Calculated properties

- YSc3Zn8 [P3m1], neutral Zn vacancy (site 2 of 4), 36-atom cell: DFT-r2SCAN average outward breathing displacement of the defect's nearest neighbours 0.020 Å, largest atomic shift in the host crystal 0.227 Å
- Cr2TiO4 [Fddd], neutral Cr-on-Ti antisite, 28-atom cell: DFT-HSE06 average outward breathing displacement of the defect's nearest neighbours -0.044 Å, largest atomic shift in the host crystal 0.050 Å